Calculated properties

r2SCAN+rVV10 gives CdSb<sub>2</sub>S<sub>3</sub>Br<sub>2</sub> (space group C2/m) an in-plane m<sub>e</sub>* of 0.29 m₀, an electron DOS effective mass of 0.93 m₀, a 300 K effective density of conduction-band states N<sub>C</sub> of 2.2e+19 cm⁻³, a spacing of the two lowest CBs of 0.30 eV, a m<sub>h</sub>* of 2.2 m₀ and an in-plane m<sub>h</sub>* of 1.7 m₀.
r2SCAN+rVV10 predicts that (NH4)2CdNi(SCN)6 (space group P21/c) has a Ni local moment of 1.69 Bohr magnetons.
r2SCAN+rVV10 gives FrAuBr3 (space group I4/mmm) an effective hole mass parallel to the ab plane of 0.14 m₀ and a hole effective mass along c of 1.2 m₀.
r2SCAN+U gives Fe<sub>3</sub>(PO<sub>4</sub>)<sub>4</sub> (space group P2<sub>1</sub>/c) a mean Fe Bader volume of 7.5 Å³, a mean P Bader volume of 2.8 Å³ and a mean O Bader volume of 15.4 Å³.
r2SCAN+rVV10 gives NaTlB2Cl8 (space group R-3) an effective hole mass parallel to the ab plane of 6.5 m₀ and a hole effective mass along c of 5.4 m₀.
r2SCAN+rVV10 gives C<sub>11</sub>H<sub>13</sub>NO<sub>4</sub> (space group P-1) a N 2p PDOS per atom integrated over occupied states of 3.8 and a centre of gravity of the occupied N 2p states with respect to the top of the valence band of -5.86 eV.
r²SCAN predicts that LiBaSmS3 (space group Pnma) has an electron DOS effective mass of 0.53 m₀, a 300 K effective density of conduction-band states N<sub>C</sub> of 9.7e+18 cm⁻³, a spacing of the two lowest CBs of 0.50 eV, a m<sub>h</sub>* of 1.2 m₀, an effective hole mass for density of states calculations of 1.6 m₀ and an effective density of states for holes at room temperature of 5.3e+19 cm⁻³.
r²SCAN predicts that Zr6TaRh5 (space group Immm) has a V/N of 18 Å^3/atom.
r2SCAN+rVV10 predicts that Rb<sub>2</sub>HgPoS (space group P2<sub>1</sub>/m) has a distance to the convex hull of 15 meV per atom, a cohesive energy E<sub>c</sub> of 2.46 eV/atom, a mass per unit volume of 5.20 g cm⁻³ and a DFT+SOC formation energy of -0.858 eV/atom.
r²SCAN predicts that Ra<sub>2</sub>AgF<sub>6</sub> (space group Cmce) has a NN Ag–F separation of 2.08 Å and a NN Ra–F separation of 2.69 Å.
r2SCAN+rVV10 predicts that CsTl2ScCl6 (space group R-3) has a V/N of 33 Å^3/atom.
r²SCAN gives Ba3Au8Sn3 (space group C2/m) a mean Ba Bader volume of 25.5 Å³, a mean Au Bader volume of 26.0 Å³ and a mean Sn Bader volume of 23.0 Å³.
r²SCAN predicts that Pd<sub>4</sub>PtBi<sub>2</sub> (space group C2/m) has a ⟨q<sub>Bader</sub>⟩(Pd) of -0.21 e, a ⟨q<sub>Bader</sub>⟩(Pt) of -0.47 e and a ⟨q<sub>Bader</sub>⟩(Bi) of 0.65 e.
r2SCAN+U gives NaScPuBr<sub>6</sub> (space group P-31c) a calculated energy band gap of 0.4 eV.
r²SCAN predicts that LaYS<sub>2</sub> (space group R3m) has a plasma frequency of 2.23 eV, a square root of the mean-square Fermi velocity of 4.47 ×10⁵ m/s, a ρ<sub>0</sub> × λ of 45.5 ×10⁻¹⁶ Ω m², a ħω_p,min of 1.71 eV, a maximum Drude plasma frequency of 2.45 eV and a ρ × λ (best axis) of 38.9 ×10⁻¹⁶ Ω m².
r2SCAN+rVV10 gives Ba<sub>2</sub>Sr<sub>3</sub>Bi<sub>3</sub> (space group P6<sub>3</sub>/mcm) a main component V<sub>zz</sub> of the EFG tensor at Ba of 5.76 ×10²¹ V/m², an asymmetry parameter of the electric field gradient at Ba of 0.00, a magnitude of the Ba quadrupole coupling constant of 32.9 MHz, a highest Ba NQR frequency of 16.4 MHz, a main component V<sub>zz</sub> of the EFG tensor at Sr of -5.56 ×10²¹ V/m² and an asymmetry parameter of the electric field gradient at Sr of 0.45.